Simulation summary

YAgSSe [Cmm2] / DFT-r2SCAN / reciprocal of the direction-averaged inverse hole effective mass 0.601 m₀
Y2Ga2AlN5 [R3m, no. 160] / PET-OMat-S (machine-learned potential) / bulk modulus K 128 GPa
K2MgCdAs2 [P-4m2, no. 115] / DFT-PBEsol / E_form -0.56 eV atom⁻¹
Sc3In3Ga2N8 [P2/m, no. 10] / DFT-PBEsol / Debye temperature ΘD from the average sound velocity 578.3 K
WTa2S5Te [P3m1, no. 156] / DFT (LDA) / E_form -0.96 eV atom⁻¹
HfCuP [P-6m2, no. 187] / DFT-PBEsol / electronic density of states near the Fermi level (within about 0.2 eV) 0.097 states/eV per atom / GH 93.53 GPa / polycrystalline Young's modulus (Hill) 238.6 GPa / single-crystal elastic constant C11 310.4 GPa / single-crystal elastic constant C12 150.0 GPa / single-crystal elastic constant C13 114.0 GPa
Sc2SnSe [R-3m, no. 166] / DFT (LDA) / atomic volume 21.0 Å^3/atom
BNbO4 [I-4, no. 82] / DFT-HSE06 / E_form -2.59 eV atom⁻¹